Simulation summary

HISS run on beta-gallium oxide (C2/m), C_O–Hᵢ pair, O sublattice position coordinated by 3 Ga atoms, mean separation 1.91 Å, total spin magnetization 0 μB (charge state +1), 1 μB (charge state 0), metastable state of the +1 defect (remark: a lower electronic state was found; one charge is never the lowest (negative U); such values missed their lab check) finished: relaxation energy (charge +1, from the geometry of charge 0) = 2.84 eV